## monoclinic Sr2MgAg3 in Cm
r²SCAN results
plasma frequency: 4.48 eV
rms Fermi velocity: 6.52 ×10⁵ m/s
resistivity times mean free path: 16.7 ×10⁻¹⁶ Ω m²
lowest plasma frequency: 3.84 eV
highest plasma frequency: 5.16 eV
resistivity times mean free path along best axis: 13.1 ×10⁻¹⁶ Ω m²

## monoclinic MnCo2 in C2/m
r²SCAN results
plasma frequency: 5.26 eV
rms Fermi velocity: 4.86 ×10⁵ m/s
resistivity times mean free path: 11.3 ×10⁻¹⁶ Ω m²
lowest plasma frequency: 5.01 eV
highest plasma frequency: 5.57 eV
resistivity times mean free path along best axis: 10.5 ×10⁻¹⁶ Ω m²

## tetragonal Mg2Rh2PdZn5 in P4/mbm
r²SCAN results
plasma frequency: 4.05 eV
rms Fermi velocity: 5.13 ×10⁵ m/s
resistivity times mean free path: 16.9 ×10⁻¹⁶ Ω m²
lowest plasma frequency: 3.64 eV
highest plasma frequency: 4.76 eV
resistivity times mean free path along best axis: 13.5 ×10⁻¹⁶ Ω m²

## LaCo3Ge2 in P63/mmc
r²SCAN results
plasma frequency: 2.88 eV
rms Fermi velocity: 2.26 ×10⁵ m/s
resistivity times mean free path: 17.3 ×10⁻¹⁶ Ω m²
lowest plasma frequency: 1.95 eV
highest plasma frequency: 3.25 eV
resistivity times mean free path along best axis: 13.6 ×10⁻¹⁶ Ω m²